{"formula": "monoclinic ZrO₂", "sg": "P2₁/c, No. 14", "case": "lanthanum incorporated on the zirconium sublattice neighboring nitrogen incorporated on the oxygen sublattice, charge +1, spin 1/2, on the O site with 3 Zr at a mean 2.09 Å, about C1 symmetry, nucleus: Zr with 7 O at 2.06 to 2.33 Å, 3.22 Å from the atom with the most spin", "xc": "PBEsol on HSE06 geometries", "remark": "the isotropic part is numerically unsure by about 3 MHz; the isotropic part lacks core polarization", "isotropic ⁹¹Zr hyperfine coupling a [MHz]": -14.8}
{"formula": "ordered Hf₀.₅Zr₀.₅O₂", "sg": "Pc, No. 7", "case": "scandium incorporated on the hafnium sublattice neighboring yttrium incorporated on the hafnium sublattice, polar orthorhombic phase, Hf and Zr in alternate (001) planes, charge -1, spin 1/2, about C1 symmetry, nucleus: Zr with 7 O at 2.04 to 2.24 Å, 2.14 Å from the atom with the most spin", "xc": "r²SCAN on HSE06 geometries", "remark": "this charge is never the stable one; the isotropic part is numerically unsure by about 3 MHz; the isotropic part lacks core polarization; in a test radical the isotropic part was over 25% off the all-electron value", "isotropic ⁹¹Zr hyperfine coupling a [MHz]": 5.91}